DFT results

V3SnO8 (vanadium tin oxide) (P2) by HSE06 => max. atomic spin moment ms 1.051 μ_B
LiLuPdGe (lithium lutetium palladium germanide) (F-43m) by optB86b-vdW => volume per atom 16.5 Å3/atom
intermetallic Ag4CuNiSn2 (Pm), ε_[100] = -1%, uniaxial by r2SCAN => unit-cell edge length a 5.185 angstrom, b 4.540 angstrom, unit cell dimension c 5.805 angstrom, theoretical density 9.630 g cm⁻³, ⟨dNN⟩ 2.700 angstrom, shortest bond length from Cu to its first coordination sphere 2.668 angstrom
ordered ScTe0.5S0.5 (R3m) by r2SCAN => formation energy -1.73 eV/atom
intermetallic W2Nb3Ni (Pmmm) by PBEsol (remark: without LO-TO splitting) => maximum zone-center phonon frequency (no LO-TO splitting) 223 cm^-1
TaNb2MoC4 (tantalum niobium molybdenum carbide) (Cm) by r2SCAN => near-Fermi-level density of states (DOS, window half-width ≈ 0.2 eV) 0.264 states/eV per atom
intermetallic EuCa6 (R-3), (0001)-plane biaxial strain: -1.2% by HSE06 => calculated bandgap 0.00 eV
ZnSbAs (P213), P = 1 GPa by HSE12s => near-Fermi-level density of states (DOS, window half-width ≈ 0.4 eV) 0.465 states/eV per atom
SnGa4Sb2Te (Fmm2), (001)-plane biaxial strain: +0.8% by HSE06 => calculated bandgap 0.27 eV
FrCrS2 (francium chromium sulfide) (R-3m) by HSE06 => volume per atom 23.8 Å3/atom
Sr2GePtO6 (Fm-3m) by rSCAN => calculated bandgap 0.00 eV
GeSn2Zn3O6 (P4mm) by r²SCAN+rVV10 => calculated min. direct gap 2.190 eV
SnS2 (tin disulfide) (Fd-3m) by PBEsol => Hill-averaged shear modulus GH 27.09 GPa, VRH Young's modulus 66.64 GPa, C11 66.16 GPa, C12 28.65 GPa, C44 34.66 GPa
ordered Al2Zr0.5Ti0.5O5 (Amm2) by r2SCAN => unit-cell edge length a 9.987 angstrom, b 3.609 angstrom, unit cell dimension c 9.448 angstrom, theoretical density 3.970 g cm⁻³, ⟨dNN⟩ 1.866 angstrom
Rb2LaLuTe4 (rubidium lanthanum lutetium telluride) (P2/m) by HSE06 (remark: doubtful) => effective mass of electrons 0.46 m₀
Pt8Zr (I4/mmm) by r²SCAN+SOC => formation energy -0.51 eV/atom